Calculated properties

Within DD-PBE0 on HSE06 geometries, the Sn_Ga-Li_Ga associate in wurtzite GaN (charge 0, spin 1/2, about C1 symmetry, nucleus: Ga with 4 N at 1.92 to 1.95 Å, 1.94 Å from the atom with the most spin) (remark: the isotropic part lacks core polarization) is found to have an isotropic hyperfine parameter a(⁶⁹Ga) of -98.1 MHz and a dipolar hyperfine coupling T(⁶⁹Ga) (A∥ = A_iso + 2T) of -0.97 MHz.